DFT results

an isolated pair of neutral C and Co atoms, lowest electronic state found, relative to the separate atoms by scalar-relativistic LDA (remark: not checked against measurements) => interaction energy (0.8 Å apart) 44.51 eV, interaction energy (0.9 Å apart) 21.56 eV, interaction energy (1 Å apart) 8.857 eV, interaction energy (1.1 Å apart) 1.515 eV, interaction energy (1.2 Å apart) -2.744 eV, interaction energy (1.3 Å apart) -5.073 eV
neutral Cl atom interacting with a neutral Pb atom in vacuum, state: lowest found, energy reference: free atoms by scalar-relativistic Hartree-Fock (remark: not checked against measurements; lacks spin-orbit coupling, which matters here) => interaction energy (1.6 Å apart) 14.40 eV, interaction energy (1.8 Å apart) 4.557 eV, interaction energy (2 Å apart) 0.059 eV, interaction energy (2.2 Å apart) -1.808 eV
neutral Zr atom interacting with a neutral Xe atom in vacuum, state: lowest found, energy reference: free atoms by scalar-relativistic PBE0 (remark: not checked against measurements) => interaction energy (2.4 Å apart) 1.507 eV, interaction energy (2.6 Å apart) 0.562 eV, interaction energy (2.8 Å apart) 0.154 eV, interaction energy (3 Å apart) -0.002 eV, interaction energy (3.25 Å apart) -0.055 eV
neutral Co atom interacting with a neutral Rb atom in vacuum, state: lowest found, energy reference: free atoms by scalar-relativistic Hartree-Fock (remark: not checked against measurements) => interaction energy (0.25 Å apart) 10219.9 eV, interaction energy (0.3 Å apart) 6771.8 eV, interaction energy (0.35 Å apart) 4478.4 eV, interaction energy (0.4 Å apart) 3083.9 eV, interaction energy (0.45 Å apart) 2215.4 eV, interaction energy (0.5 Å apart) 1627.0 eV
an isolated pair of neutral Re and Bi atoms, lowest electronic state found, relative to the separate atoms by scalar-relativistic CCSD(T) (remark: not checked against measurements; lacks spin-orbit coupling, which matters here) => interaction energy (2 Å apart) 3.379 eV, interaction energy (2.2 Å apart) -0.002 eV, interaction energy (2.4 Å apart) -1.046 eV
neutral Co atom interacting with a neutral Pb atom in vacuum, state: lowest found, energy reference: free atoms by scalar-relativistic PBE0 (remark: not checked against measurements; lacks spin-orbit coupling, which matters here) => interaction energy (1.6 Å apart) 13.24 eV, interaction energy (1.8 Å apart) 4.120 eV, interaction energy (2 Å apart) 0.305 eV, interaction energy (2.2 Å apart) -1.187 eV
an isolated pair of neutral Zr and I atoms, lowest electronic state found, relative to the separate atoms by scalar-relativistic r²SCAN (remark: not checked against measurements) => interaction energy (0.8 Å apart) 620.9 eV, interaction energy (0.9 Å apart) 394.6 eV, interaction energy (1 Å apart) 262.3 eV
an isolated pair of neutral Pd and La atoms, lowest electronic state found, relative to the separate atoms by scalar-relativistic Hartree-Fock (remark: not checked against measurements) => interaction energy (0.35 Å apart) 9419.3 eV, interaction energy (0.4 Å apart) 6554.3 eV, interaction energy (0.45 Å apart) 4729.7 eV, interaction energy (0.5 Å apart) 3488.1 eV, interaction energy (0.6 Å apart) 1951.1 eV, interaction energy (0.7 Å apart) 1133.1 eV
an isolated pair of neutral C and Ag atoms, lowest electronic state found, relative to the separate atoms by scalar-relativistic MP2 (remark: not checked against measurements) => interaction energy (0.45 Å apart) 794.9 eV, interaction energy (0.5 Å apart) 595.3 eV, interaction energy (0.6 Å apart) 335.8 eV, interaction energy (0.7 Å apart) 187.5 eV, interaction energy (0.8 Å apart) 106.7 eV, interaction energy (0.9 Å apart) 62.27 eV
neutral P atom interacting with a neutral Y atom in vacuum, state: lowest found, energy reference: free atoms by scalar-relativistic MP2 (remark: not checked against measurements) => interaction energy (2.2 Å apart) -3.156 eV
an isolated pair of neutral Se and Y atoms, lowest electronic state found, relative to the separate atoms by scalar-relativistic MP2 (remark: not checked against measurements) => interaction energy (1.8 Å apart) 2.350 eV, interaction energy (2 Å apart) -2.505 eV, interaction energy (2.2 Å apart) -4.463 eV
free pair of neutral germanium atoms, state: lowest found, energy reference: free atoms by scalar-relativistic Hartree-Fock (remark: not checked against measurements) => interaction energy (0.25 Å apart) 10409.1 eV, interaction energy (0.3 Å apart) 6856.6 eV, interaction energy (0.35 Å apart) 4515.9 eV, interaction energy (0.4 Å apart) 3101.8 eV, interaction energy (0.45 Å apart) 2225.7 eV, interaction energy (0.5 Å apart) 1630.2 eV
an isolated pair of neutral Se and Cs atoms, lowest electronic state found, relative to the separate atoms by scalar-relativistic Hartree-Fock (remark: not checked against measurements) => interaction energy (0.3 Å apart) 10878.9 eV, interaction energy (0.35 Å apart) 7418.7 eV, interaction energy (0.4 Å apart) 5137.3 eV, interaction energy (0.45 Å apart) 3631.8 eV, interaction energy (0.5 Å apart) 2659.6 eV, interaction energy (0.6 Å apart) 1533.9 eV
neutral Ag atom interacting with a neutral Pt atom in vacuum, state: lowest found, energy reference: free atoms by scalar-relativistic r²SCAN (remark: not checked against measurements; lacks spin-orbit coupling, which matters here) => interaction energy (1.8 Å apart) 5.594 eV, interaction energy (2 Å apart) 0.462 eV, interaction energy (2.2 Å apart) -1.511 eV, interaction energy (2.4 Å apart) -2.199 eV
neutral S atom interacting with a neutral In atom in vacuum, state: lowest found, energy reference: free atoms by scalar-relativistic LDA (remark: not checked against measurements; the basis may hold a barely bound electron too tightly) => interaction energy (0.45 Å apart) 1927.3 eV
neutral Ti atom interacting with a neutral Ba atom in vacuum, state: lowest found, energy reference: free atoms by scalar-relativistic r²SCAN (remark: not checked against measurements) => interaction energy (0.7 Å apart) 634.4 eV, interaction energy (0.8 Å apart) 400.6 eV, interaction energy (0.9 Å apart) 263.9 eV
neutral Cr atom interacting with a neutral Ir atom in vacuum, state: lowest found, energy reference: free atoms by scalar-relativistic CCSD(T) (remark: not checked against measurements; lacks spin-orbit coupling, which matters here; less sure, as one determinant describes the pair poorly) => interaction energy (2 Å apart) -2.212 eV
an isolated pair of neutral Sr and Mo atoms, lowest electronic state found, relative to the separate atoms by scalar-relativistic Hartree-Fock (remark: not checked against measurements) => interaction energy (2.4 Å apart) 2.560 eV, interaction energy (2.6 Å apart) 1.586 eV, interaction energy (2.8 Å apart) 0.954 eV, interaction energy (3 Å apart) 0.524 eV
neutral Mg atom interacting with a neutral Rb atom in vacuum, state: lowest found, energy reference: free atoms by scalar-relativistic r²SCAN (remark: not checked against measurements) => interaction energy (1.1 Å apart) 67.39 eV, interaction energy (1.2 Å apart) 48.29 eV, interaction energy (1.3 Å apart) 34.59 eV, interaction energy (1.4 Å apart) 24.84 eV, interaction energy (1.5 Å apart) 17.99 eV, interaction energy (1.6 Å apart) 13.22 eV
an isolated pair of neutral Be and Ca atoms, lowest electronic state found, relative to the separate atoms by scalar-relativistic PBE0 (remark: not checked against measurements) => interaction energy (0.7 Å apart) 100.8 eV, interaction energy (0.8 Å apart) 65.68 eV, interaction energy (0.9 Å apart) 42.54 eV, interaction energy (1 Å apart) 27.85 eV, interaction energy (1.1 Å apart) 18.73 eV, interaction energy (1.2 Å apart) 13.10 eV
an isolated pair of neutral Br and Ba atoms, lowest electronic state found, relative to the separate atoms by scalar-relativistic Hartree-Fock (remark: not checked against measurements) => interaction energy (1.3 Å apart) 85.99 eV, interaction energy (1.4 Å apart) 61.08 eV, interaction energy (1.5 Å apart) 43.30 eV, interaction energy (1.6 Å apart) 30.25 eV, interaction energy (1.8 Å apart) 13.99 eV, interaction energy (2 Å apart) 5.268 eV
neutral F atom interacting with a neutral Rb atom in vacuum, state: lowest found, energy reference: free atoms by scalar-relativistic MP2 (remark: not checked against measurements) => interaction energy (1 Å apart) 49.75 eV, interaction energy (1.1 Å apart) 30.57 eV, interaction energy (1.2 Å apart) 18.95 eV, interaction energy (1.3 Å apart) 11.42 eV, interaction energy (1.4 Å apart) 6.182 eV, interaction energy (1.5 Å apart) 2.403 eV
an isolated pair of neutral Ar and Rb atoms, lowest electronic state found, relative to the separate atoms by scalar-relativistic PBE0 (remark: not checked against measurements) => interaction energy (3 Å apart) 0.207 eV, interaction energy (3.25 Å apart) 0.106 eV, interaction energy (3.5 Å apart) 0.059 eV
neutral Nb atom interacting with a neutral Ba atom in vacuum, state: lowest found, energy reference: free atoms by scalar-relativistic MP2 (remark: not checked against measurements) => interaction energy (0.35 Å apart) 8664.6 eV, interaction energy (0.4 Å apart) 5965.0 eV, interaction energy (0.45 Å apart) 4296.9 eV, interaction energy (0.5 Å apart) 3192.2 eV, interaction energy (0.6 Å apart) 1828.7 eV, interaction energy (0.7 Å apart) 1061.4 eV
neutral O atom interacting with a neutral Ta atom in vacuum, state: lowest found, energy reference: free atoms by scalar-relativistic ωB97M-V (remark: not checked against measurements) => interaction energy (0.2 Å apart) 9171.2 eV, interaction energy (0.25 Å apart) 5603.4 eV, interaction energy (0.3 Å apart) 3636.6 eV, interaction energy (0.35 Å apart) 2427.0 eV, interaction energy (0.4 Å apart) 1666.2 eV, interaction energy (0.45 Å apart) 1179.3 eV
an isolated pair of neutral Kr and Ta atoms, lowest electronic state found, relative to the separate atoms by scalar-relativistic CCSD(T) (remark: not checked against measurements) => interaction energy (0.6 Å apart) 1625.1 eV, interaction energy (0.7 Å apart) 911.5 eV, interaction energy (0.8 Å apart) 547.1 eV, interaction energy (0.9 Å apart) 342.2 eV, interaction energy (1 Å apart) 219.6 eV
neutral Mo atom interacting with a neutral Re atom in vacuum, state: lowest found, energy reference: free atoms by scalar-relativistic LDA (remark: not checked against measurements) => interaction energy (0.8 Å apart) 625.9 eV, interaction energy (0.9 Å apart) 366.8 eV, interaction energy (1 Å apart) 215.9 eV
neutral Zn atom interacting with a neutral W atom in vacuum, state: lowest found, energy reference: free atoms by scalar-relativistic CCSD(T) (remark: not checked against measurements; lacks spin-orbit coupling, which matters here; less sure, as one determinant describes the pair poorly) => interaction energy (1.6 Å apart) 12.54 eV
neutral He atom interacting with a neutral Pb atom in vacuum, state: lowest found, energy reference: free atoms by scalar-relativistic ωB97M-V (remark: not checked against measurements; lacks spin-orbit coupling, which matters here) => interaction energy (0.6 Å apart) 169.4 eV, interaction energy (0.7 Å apart) 104.5 eV, interaction energy (0.8 Å apart) 66.62 eV, interaction energy (0.9 Å apart) 43.09 eV, interaction energy (1 Å apart) 28.08 eV, interaction energy (1.1 Å apart) 18.44 eV
neutral Li atom interacting with a neutral C atom in vacuum, state: lowest found, energy reference: free atoms by scalar-relativistic r²SCAN (remark: not checked against measurements) => interaction energy (0.05 Å apart) 3906.3 eV, interaction energy (0.07 Å apart) 2527.4 eV, interaction energy (0.1 Å apart) 1549.3 eV, interaction energy (0.125 Å apart) 1120.4 eV, interaction energy (0.15 Å apart) 847.4 eV, interaction energy (0.2 Å apart) 523.2 eV
neutral Rb atom interacting with a neutral Lu atom in vacuum, state: lowest found, energy reference: free atoms by scalar-relativistic r²SCAN (remark: not checked against measurements) => interaction energy (0.35 Å apart) 8959.6 eV, interaction energy (0.4 Å apart) 6112.7 eV, interaction energy (0.45 Å apart) 4309.1 eV, interaction energy (0.5 Å apart) 3098.0 eV, interaction energy (0.6 Å apart) 1623.3 eV, interaction energy (0.7 Å apart) 909.2 eV
neutral Zn atom interacting with a neutral Y atom in vacuum, state: lowest found, energy reference: free atoms by scalar-relativistic PBE0 (remark: not checked against measurements) => interaction energy (2 Å apart) 2.875 eV, interaction energy (2.2 Å apart) 1.245 eV, interaction energy (2.4 Å apart) 0.461 eV, interaction energy (2.6 Å apart) 0.130 eV, interaction energy (2.8 Å apart) -0.122 eV